First-principles data

TiN(100) (clean surface), reaction [C4H10Si]H* + MoCl5 → [C4H10Si]MoCl4* + HCl at a full inhibitor layer of butylsilane (bound by SiH3(nBu) → SiC4H11* + ½ H2; 5.6 per nm²), less one molecule per cell,, 1.78 nm² cell | optB88-vdW//r2SCAN+rVV10 (remark: not checked against measurements; a lower path may exist; from a constrained structure, not a true saddle; other bonds change too; the adsorbed precursor is ionized, so this holds only at about one per cell; the true top may be higher) | activation barrier (from the adsorbed state) 3.39 eV
a-HfO2 with an OH site density of 6.7 sites/nm², reaction O-H* + Si3H8 → O-SiH(SiH3)2* + H2, 1.19 nm² cell | r2SCAN+rVV10 (remark: this method missed its lab check on barriers; one patch of a glass that a learned potential made) | activation barrier (from the adsorbed state) 1.02 eV | transition-state energy (relative to the separated reactants) 0.25 eV
α-cristobalite SiO2(101) surface with 4.9 OCH3 groups per nm², reaction MoOCl4 → MoOCl4* (with its Mo=O added across a bond of the surface's Si, which opens), 1.63 nm² cell | rev-vdW-DF2//r2SCAN+rVV10 (remark: r2SCAN+rVV10 missed its lab check on barriers) | activation barrier (from the adsorbed state) 2.93 eV | transition-state energy (relative to the separated reactants) 2.42 eV